Calculated properties

## P21/c monoclinic phase of HfO₂ with Sc dopants at 18.8% of cation sites and charge-neutralizing O vacancies at 4.69% of sites, no applied stress, one SQS realization with cell contents Hf₂₆Sc₆O₆₁
r²SCAN+rVV10 results
remark: not checked against measurements; the polar phase is strongly distorted; a more distorted form of the stress-free polar phase is lower
energy referenced to the polar Pca21 structure: -44.7 meV per formula unit

## regular zinc-oxygen bond near the interface of amorphous Al₂O₃ on amorphous InGaZn₄O₇, 0.2 Å into the amorphous Al2O3 from interface 1, total charge 0, reaction: Zn-O + H2O → Zn-OH + H-O
HSE06 + transition-state theory with a kT/h prefactor results
remark: one path at one site in one model; not checked against measurements
log10 k_f (k_f in s⁻¹, ZPE-corrected) at 125 °C: -5.2
log10 k_f (k_f in s⁻¹, ZPE-corrected) at 400 °C: 2.5
log10 of the backward rate constant in s⁻¹, including ZPE correction, at 125 °C: -2.9
log10 of the backward rate constant in s⁻¹, including ZPE correction, at 400 °C: 3.8

## GaN (wurtzite), In content 33.3% of cation sites, (0001) film, 0% biaxial strain, one Ga₃₂In₁₆N₄₈ SQS, lowest-barrier unconstrained switching path found, 48 f.u.
r²SCAN+rVV10 results
remark: not checked against measurements
ferroelectric switching energy barrier: 109.6 meV per formula unit

## NH₂/NH-terminated amorphous Si₃N₄ (4.3 NH₂/nm², 4.3 NH/nm²), reaction N-H* + MoO2Cl2 → N-MoO2Cl* + HCl at a full inhibitor layer of acetic acid (bound by AcOH + NH2* → C2H3O2* + NH3; 4.3 per nm²), 1.16 nm² surface unit cell, gas-phase pressure of 10 Pa
transition-state theory on r²SCAN+rVV10 results
remark: not checked against measurements; its edge-sharing tetrahedra may be unusually reactive; one patch of a glass that a learned potential made; the slab has a lower form; with estimated vibrations
base-10 logarithm of the per-site net rate in s⁻¹ at 250 °C, assuming no competing reactions: -4.2
base-10 logarithm of the per-site net rate in s⁻¹ at 400 °C, assuming no competing reactions: -3.3
base-10 logarithm of the per-site net rate in s⁻¹ at 550 °C, assuming no competing reactions: -2.7

## gaseous WF6(NCMe), NCMe: acetonitrile
PBE0-D3(BJ) results
magnitude of the dipole moment: 3.56 D
highest occupied molecular orbital eigenvalue, ε_HOMO: -9.53 eV
computed HOMO–LUMO gap: 5.08 eV
ZPE: 158.7 kJ/mol
standard-state entropy at 298 K: 500 J/(mol K)
strongest infrared absorption peak, harmonic wavenumber: 712 cm-1

## porous carbon-doped oxide (SiCOH) with a methyl-to-silicon ratio of 2:3 (Si₂₇C₁₈O₄₅H₅₄ supercell), one CH4 molecule, saddle point at one cell's diffusion bottleneck, centred 3.16 Å from the closest atom of the pristine glass, with a shortest contact of 2.90 Å (H–H)
r²SCAN+rVV10 results
remark: the glass is a bond-switching model
rigid-host harmonic frequency ω of guest mode 7 (in descending order of frequency): 1320 cm-1
rigid-host harmonic frequency ω of guest mode 8 (in descending order of frequency): 1310 cm-1
rigid-host harmonic frequency ω of guest mode 9 (in descending order of frequency): 1310 cm-1
rigid-host harmonic frequency ω of guest mode 10 (in descending order of frequency): 120 cm-1

## GaInO₄Zn in P2/m, hydrogen interstitial paired with indium-site tungsten, ordered cation arrangement, at the In site with 6 O nearest neighbours, mean distance 2.19 Å, net magnetization 1 μB in charge state +3 and 2 μB in charge state +2
HISS results
remark: the pair isn't bound at some charges; this method missed its lab check
(+3/+2) level relative to the valence band maximum: 2.84 eV
(+3/+2) level's depth below the conduction band minimum: 1.21 eV

## 5-fold site on the GaF₃(011̄2) surface, reaction Ga* + 3 F* + 2 HNMe2(g) → Ga vacancy + GaF(NMe2)2(g) + 2 HF(g) at a top Ga atom (originally bonded to 5 F), lateral cell area of 2.01 nm²
HSE06-D3(BJ)//r²SCAN+rVV10 results
remark: r2SCAN+rVV10 missed its lab check on which materials etch
ΔE_rxn per atom removed (overall reaction): 4.91 eV

## a single In adatom on Ru(0001)
r²SCAN+rVV10 results
remark: this method missed its lab check on barriers; the program warned about an electronic state
lowest-barrier direction's hop activation energy: 0.084 eV

## single Ru atom on freestanding pristine monolayer MoSe₂ in the 1H phase
HSE06+rVV10 on r²SCAN+rVV10 geometries results
remark: not checked against measurements
penetration barrier through the sheet from the landing site: 1.09 eV

## In-Ga-Zn oxide (amorphous, 2:2:1 metal atomic ratio), Ga atom (bonded to 4 O at 1.80 to 1.89 Å) (the higher in coupling of 2 such), pristine, quenched model 2
DFT (r2SCAN) results
remark: such values missed their lab check; a learned potential made the glass
gallium-71 quadrupolar coupling C_Q: -19.5 MHz
quadrupolar asymmetry: 0.70

## W (110), bare, (cyclopentadienyl)tris(dimethylamido)hafnium adsorbed on a full inhibitor layer of thiophene (bound by thiophene → C4H4S*; 2.7 per nm²), 1.48 nm² surface unit cell, gas-phase pressure of 10 Pa
transition-state theory on r²SCAN+rVV10 results
remark: not checked against measurements; with estimated vibrations
log10(equilibrium coverage) of the molecularly adsorbed species at 250 °C, as a fraction of sites and with reactions neglected: -6.2

## Al₃Ni₂ in P3̄m1, missing nickel atom
RPBE + defect scattering theory results
remark: not checked against measurements
Tr(Δρ_0)/(3c) (c → 0): 10.4 μΩ cm per at.%

## gaseous Mg(vinyl)Cl, name: chloro(vinyl)magnesium
ωB97M-V//ωB97X-D3(BJ) results
Mg 3s AO contribution to the excess-electron MO (optimized anion): 54 %
C 2p AO contribution to the excess-electron MO (optimized anion): 7 %
C 2s AO contribution to the excess-electron MO (optimized anion): 4 %
Cl 3p AO contribution to the excess-electron MO (optimized anion): 4 %
weight of the relaxed anion's excess-electron orbital outside the span of the occupied free-atom shells: 29 %
rms radius of the added electron's orbital at the anion equilibrium geometry: 2.5 Å

## reaction NiO(Cp)* → NiO* + (Cp)* on Ni(111)
harmonic transition-state theory on rev-vdW-DF2 results
remark: this method missed its lab check on barriers
base-10 logarithm of the forward reaction rate constant in s⁻¹ at 200 °C: 8.2
base-10 logarithm of the forward reaction rate constant in s⁻¹ at 300 °C: 9.0
base-10 logarithm of the forward reaction rate constant in s⁻¹ at 400 °C: 9.6
base-10 logarithm of the per-site reverse rate constant in s⁻¹ at 300 °C and unit coverages: 10.4

## surface reaction Ir(CH₂CHCH₂)₂_ads → Ir(CH₂CHCH₂)(CH₂CCH₂)_ads + H_ads on single-crystal Ir(111)
optB88-vdW//rev-vdW-DF2 results
remark: this method puts whole depositions too far uphill
ΔE of reaction with adsorbates at infinite separation: -0.23 eV

## antipolar orthorhombic (Pbca) Hf0.5Zr0.5O2 with Ti on 6.25% of the cation sites, clamped to the polar phase's (001) plane at -1% biaxial strain, in its own lowest orientation, one quasi-random Hf15Zr15Ti2O64 cell
r²SCAN+rVV10 results
average effective coordination number of Ti: 6.4
average bond length of Ti: 2.039 Å
average effective coordination number of Hf: 6.9
average bond length of Hf: 2.128 Å
average effective coordination number of Zr: 6.8
average bond length of Zr: 2.140 Å

## α-cristobalite SiO₂(101) slab bearing 4.9 single silanols (≡Si-OH) per square nanometer of surface, band of the Si-O stretch of OH bonded to Si (the lower in wavenumber of 2 such; one mode per cell) at the reacting site after the step O-SiH2I* + H2O → O-SiH2(OH)* + HI (earlier: SiH2I2 binds at O-H and loses I as HI), lateral cell size 1.6 nm²
DFT-PBEsol results
remark: such values missed their lab check in r2SCAN+rVV10; the product may have lower forms
harmonic vibrational wavenumber ν̃: 842 cm-1

## gas-phase reaction CH3C(CH2)NH2 → CH2CCH2 + NH3
r²SCAN-D4//PBE0-D3(BJ) results
remark: not checked against measurements
heat of reaction, ΔH, at 298 K: 133.5 kJ/mol

## Be-doped rocksalt Al₀.₆₇Sc₀.₃₃N with 18.8% cation substitution and charge-compensating vacancies on 6.25% of the nitrogen sites, no applied stress, one SQS realization with cell contents Al₂₃Sc₁₆Be₉N₄₅
DFT (LDA) results
remark: not checked against measurements
lattice parameter a: 4.181 Å

## H₂S on fluorinated cubic bixbyite Y₂O₃(111) at 9.3 F nm⁻², coverage 0.52 per nm², reacted: split into SH (on Y) and H (on O), 1 S-H bond opened
RPBE-D3//r²SCAN+rVV10 results
remark: not checked against measurements; one of several forms of this termination; other products may be lower
reactive adsorption energy relative to the gas-phase molecule (negative = exothermic): -0.56 eV

## InN in P63mc, Y on In's site at the I2 stacking fault on (0001), charge 0
DFT (r2SCAN) results
Bader charge of Y at the site nearest the fault plane: 2.01 e
nearest-neighbour distance of Y at the site closest to the fault plane: 2.236 Å
yttrium Bader net charge away from the fault (bulk-like site): 2.02 e
shortest bond length of Y in the bulk-like region away from the fault: 2.236 Å
relaxation volume at a bulk-like site far from the fault plane: 4.9 Å³

## AlAs, aluminum-site vanadium
hybrid DFT (HSE06) results
remark: less sure for a partly filled d or f shell; this method missed its lab check
(0/-1) level relative to the valence band maximum: 1.66 eV
(0/-1) level's depth below the conduction band minimum: 0.43 eV

## CdTe in F4̄3m, extrinsic (extra-plane) stacking fault on (111), periodic images 49 Å apart
HSE06 on r²SCAN geometries results
computed energy gap E_g of the pristine crystal (no fault): 1.512 eV

## amorphous Ga-Zn oxide (Ga:Zn = 5:1), metal with a share of the trapped electrons at interstitial H (charge -1; with two electrons trapped on metals)
LAK on r²SCAN geometries results
remark: such values missed their lab check; a learned potential made the glass; some sites may ionize in a larger cell; some sites include a lasting rearrangement of the glass; most sites are probably less stable than at charge +1
average magnitude of C_Q(⁷¹Ga) over 12 such Ga sites: 30.0 MHz
minimum absolute ⁷¹Ga quadrupolar coupling constant C_Q among 12 sites where that atom is Ga: 19.6 MHz
absolute ⁷¹Ga C_Q (highest of 12 sites where that metal is Ga): 38.5 MHz
1σ variability of the ⁷¹Ga QCC magnitude (C_Q) among 12 Ga sites: 5.4 MHz

## [Fe(OH)(H₂O)₅]²⁺ in aqueous solution, octahedrally coordinated, sextet spin state
ωB97M-V/SMD//B3LYP-D4 with no outer waters results
Fe-OH bond order (Wiberg): 0.73
smallest Wiberg bond order among the Fe–OH2 bonds: 0.16
WBI_max(Fe–OH₂): 0.22

## gaseous WOCl2
PBE0-D3(BJ) results
remark: a ground state's spin is unsure
energy of the broken-symmetry singlet relative to the triplet: 13.2 kJ/mol

## product-side complex on the gas-phase ligand-exchange pathway from HfCl₄ + Zn(C₂H₅)₂ to Hf(C₂H₅)Cl₃ + Zn(C₂H₅)Cl, singlet spin state
ωB97X-D3(BJ) results
separation of the zinc and chlorine atoms between which the reaction forms a bond: 2.29 Å
Zn-Cl Mayer bond order (bond formed by the reaction): 0.58

## aqueous reaction with reactants S(O)₂(OH)(OOH) and GeH₂(SiH₃)₂ and products H₂SO₄ and GeH₂(SiH₃)(OSiH₃), 1 M undissociated species in pure water, implicit solvent only
r²SCAN-D4/SMD//B3LYP-D4 results
remark: checked against only a few measurements
free-energy change ΔG from reactants to products at 25 °C: -422.3 kJ/mol

## alpha-WB in I41/amd
RPBE//rev-vdW-DF2 results
remark: not checked against measurements
harmonic formation free energy at 200 °C: -0.380 eV per atom
harmonic formation free energy at 300 °C: -0.382 eV per atom
harmonic formation free energy at 400 °C: -0.384 eV per atom

## gas-phase reaction ZnMe2(NHMe2) → ZnMe2 + HNMe2
a collision-limit estimate on PBE0-D3(BJ) results
remark: not checked against measurements; at the collision or kT/h limit
log10 of an upper bound on the high-pressure rate constant in s⁻¹ at 300 °C: 13.1

## symmetric (302)[010] tilt boundary of a rutile SnO₂ bicrystal
DFT (r2SCAN) results
remark: not checked against measurements; a lower structure may exist
ideal work of separation: 1.69 J/m²